First-principles data

With r2SCAN + SOC + Boltzmann transport, we obtain for Mo3B2 (space group P4/mbm, tetragonal) (remark: the same calculation in r2SCAN missed its lab check) an a-axis phonon-limited resistivity at 295 K of 19.2 μΩ cm, an electron-phonon resistivity at 295 K along [001] of 28.1 μΩ cm and an orientationally averaged phonon-limited resistivity at 295 K of 21.5 μΩ cm. Calculations on the gas-phase reaction Zr(NMe2)3(hfac) → Zr(NMe2)3 + hfac (hfac: hexafluoroacetylacetonato) with ωB97M(2)//PBE0-D3(BJ) (remark: not checked against measurements) yield a bond dissociation enthalpy at 298 K of 537.6 kJ mol⁻¹. With optB88-vdW//r2SCAN+rVV10, we obtain for the reaction C2H5S* + H2 → EtSH + H* at a full inhibitor layer of ethanethiol (bound by EtSH + OH* → C2H5S* + H2O; 4.5 per nm²) on non-crystalline Al2O3 with 7.2 surface OH groups per square nanometer (supercell area of 1.11 nm²) (remark: r2SCAN+rVV10 missed its lab check on layers' densities and losses; one patch of a glass that a learned potential made; the slab has a lower form) a reaction energy to the adsorbed products, relative to the separated reactants of 0.60 eV, an E(separated products) − E(separated reactants) of 1.45 eV and a desorption energy E_des of the gas-phase product of 0.84 eV. Calculations on an O atom (in C4H9AlO; bonded to C and Al; accepting an H bond from O) of the adsorbed product of the step O-AlMe(OiPr)* + H → O-Al(OiPr)(CH2)* + H2 (earlier: AlMe2(OiPr) monomer binds at O-H and loses Me as CH4) on α-cristobalite SiO2(101) with 4.9 single silanols per nm² (coverage 0.61 per nm²) with PBEsol ΔSCF on r2SCAN+rVV10 geometries (remark: not checked against measurements; the product may have lower forms) yield a shift in oxygen 1s binding energy from that of oxygen bonded to carbon and aluminum in dimethylaluminium isopropoxide vapour of -0.01 eV. With harmonic transition-state theory on RPBE//rev-vdW-DF2, we obtain for CH3Cl(a) → CH3(a) + Cl(a) on the Si-terminated (10-12) face of NbSi2 a common logarithm of the rate constant of the back reaction in s⁻¹ per site, at 300 °C and unit coverages of -6.8 and a log₁₀ of the surface reaction probability per collision from the gas phase at 300 °C of -9.1. Calculations on H interstitial in 3:1:2 (In:Ga:Zn) amorphous In-Ga-Zn oxide (defect charge -1, H bridging In and Zn at 1.82 and 1.98 Å respectively, H to nearest O 2.65 Å) with r2SCAN meta-GGA (remark: a learned potential made the glass; this method's wavenumbers just missed their lab check) yield a highest-frequency H vibrational mode (harmonic) of 1530 1/cm and a Bader charge of the hydrogen atom of -0.43 e. With r2SCAN meta-GGA, we obtain for an isolated [100] nanowire with a diameter of 0.59 nm, made of IrAl (space group Pm-3m, cubic) (6 atoms per unit cell, composition Al3Ir3) (remark: magnetic here, unlike the bulk, perhaps spuriously; functionals differ widely on its moments; its moments gain little, and may vanish with more k-points; a lower magnetic state may have been missed) an electronic density of states at the Fermi energy, N(E_F) of 0.484 states/(eV atom). Calculations on the reaction OF⁺(g) → O⁺(g) + F(g) with ωB97M-V//ωB97X-D3(BJ) (remark: not checked against measurements; unsure, as CCSD(T) disagrees) yield a ΔE of dissociation at 0 K of 3.39 eV. Calculations on an intact O2 molecule in the interstitial space of amorphous In–Ga–Zn oxide (In/Ga/Zn = 1/4/1) (next to a void, where at charge 0 it settles as triplet-state O2, both O atoms lacking metal bonds, Fermi level at the bottom of the conduction band, O2 gas as the reference state) with r2SCAN meta-GGA (remark: a learned potential made the glass; not checked against measurements, and a related check on crystals missed; without dispersion; one site in one model) yield an E_form, charge state 0 of 0.55 eV, an E_form, charge state -1 of -0.19 eV and an E_form, charge state -2 of -0.73 eV. With rev-vdW-DF2, we obtain for C2H5_ads → CH3CH_ads + H_ads on silicon-terminated TiSi2(111) with the C54 structure (remark: not checked against measurements) a reaction energy at infinite separation of the adsorbed species of 0.36 eV. Calculations on an MFM capacitor of tetragonal (P4mm) PbTiO3 (001) with its Rh-terminated RhAl(001) top and bottom electrodes shorted (16 cation planes thick, ending in TiO2 below and PbO above, CsCl-type RhAl strained to fit the film, abrupt single-domain model, polarized toward the top interface, planes counted from the interface that the polarization points away from) with r2SCAN+rVV10 (remark: not checked against measurements; the electrode is strained by up to 7.8%) yield an out-of-plane polar cation–anion displacement δ_z in cation plane 1 of 0.33 Å, an out-of-plane polar cation–anion displacement δ_z in cation plane 2 of 0.41 Å, an out-of-plane polar cation–anion displacement δ_z in cation plane 3 of 0.33 Å, an out-of-plane polar cation–anion displacement δ_z in cation plane 4 of 0.44 Å, an out-of-plane polar cation–anion displacement δ_z in cation plane 5 of 0.33 Å and an out-of-plane polar cation–anion displacement δ_z in cation plane 6 of 0.45 Å. Calculations on the aqueous cleavage of the Mo-O bond of MoO2(OH)-OMoO2OH (a cluster model of MoO3) by water (helped by NH3) (3 further explicit waters, etchant at 1 mol/L, hydrolysis) with ωB97M-V/C-PCM//B3LYP-D4 (remark: this method missed its lab check; the change with temperature is unreliable; the metal has fewer neighbors than in many solids, so may react far more easily than its film; the metal may hold too few waters; ωB97M-V's barriers on metals are below measured ones; forms with a further bridge, which can be much lower, were left out) yield a log10 k (Eyring, per bond, k in s⁻¹, 80 °C, 1 M etchant) of 8.6. With r2SCAN+rVV10, we obtain for one Ni atom on free-standing pristine monolayer 1H-MoS2 (remark: not checked against measurements) an activation energy for penetration of the sheet from the site where it lands of 3.55 eV. Calculations on the surface reaction CHCCHCHCC(ads) + O(ads) → CCCHCHCC(ads) + OH(ads) on Mo(110) with harmonic transition-state theory on RPBE//rev-vdW-DF2 yield a common logarithm of the rate constant of the forward reaction in s⁻¹ per site, at 200 °C and unit coverages of -5.9, a common logarithm of the rate constant of the forward reaction in s⁻¹ per site, at 300 °C and unit coverages of -2.6, a common logarithm of the rate constant of the forward reaction in s⁻¹ per site, at 400 °C and unit coverages of -0.2 and a common logarithm of the rate constant of the back reaction in s⁻¹ per site, at 300 °C and unit coverages of 7.7. When Rh7B3 (P63mc) is measured, a = 7.471, c = 4.777 Å (Th7Fe3 type). Calculations on Rh7B3 (space group P63mc, hexagonal) with r2SCAN meta-GGA yield a cell parameter a of 7.455 Å and a lattice parameter c of 4.819 Å. With r2SCAN+rVV10, we obtain for a Si atom (in Cl2Si; bonded to 2 Cl, and to 3 Ru of the surface) of reacted Si2Cl6 (split into ClSi (on Ru), 3 × Cl (on Ru) and Cl2Si (on Ru)) on clean Ru(0001) (adsorbate coverage of 0.99 per nm²) (remark: other products may be lower) a minimum bond distance r_min(Si–Cl) of 2.06 Å, a largest bond length d(Si–Cl) of 2.18 Å, a shortest adsorbate–surface Si–Ru distance of 2.28 Å, a longest Si–Ru bond length to the surface of 2.85 Å and a height along the surface normal, measured from the adsorbate-free slab's topmost heavy atom of 2.0 Å.